Stillinger-Weber (force field) run on ZnCd₂S₂Se (space group P1) finished: average volume per atom = 23.2 Å³/atom